Calculations on the gas-phase ion-pair formation e⁻ + CoCl2(AsH3) → CoCl2⁻ + AsH3⁺ + e⁻ with CCSD(T)//ωB97X-D3(BJ) (remark: not checked against measurements) yield an Eth (thermochemical, 0 K) of 7.73 eV.

Calculations on the gas-phase dissociative ionization e⁻ + GaCl(NMe2) → Ga(NMe2) + Cl⁺ + 2 e⁻ with ωB97M-V//ωB97X-D3(BJ) (remark: not checked against measurements) yield an Eth (thermochemical, 0 K) of 15.41 eV.

Calculations on the gas-phase DI channel e⁻ + AlBr3 → 2e⁻ + AlBr2⁺ + Br with CCSD(T)//ωB97X-D3(BJ) (remark: not checked against measurements) yield an Eth (thermochemical, 0 K) of 11.74 eV.

Calculations on the gas-phase dissociative ionization e⁻ + GeCl(OEt) → Ge(OEt) + Cl⁺ + 2 e⁻ with ωB97M-V//ωB97X-D3(BJ) (remark: not checked against measurements) yield an Eth (thermochemical, 0 K) of 17.31 eV.

Calculations on the gas-phase electron-impact dissociative ionization GeH2Cl + e⁻ → Cl⁺ + GeH2 + 2e⁻ with CCSD(T)//ωB97X-D3(BJ) (remark: not checked against measurements) yield an Eth (thermochemical, 0 K) of 15.86 eV.

With r2SCAN-D4//ωB97X-D3(BJ), we obtain for the gas-phase dissociative electron attachment e⁻ + Sb(vinyl)Cl2 → Sb(vinyl)Cl + Cl⁻ (remark: not checked against measurements) an Eth (thermochemical, 0 K) of -0.25 eV.

Calculations on the gas-phase dissociative electron attachment e⁻ + Zr(NMe2)4 → Zr(NMe2)3 + NMe2⁻ with ωB97M-V//ωB97X-D3(BJ) (remark: not checked against measurements) yield an Eth (thermochemical, 0 K) of 3.32 eV.

Calculations on the gas-phase dissociative electron attachment e⁻ + Sn(iPr)(NMe2)2 → Sn(iPr)(NMe2)⁻ + NMe2 with r2SCAN-D4//ωB97X-D3(BJ) (remark: not checked against measurements) yield an Eth (thermochemical, 0 K) of 0.43 eV.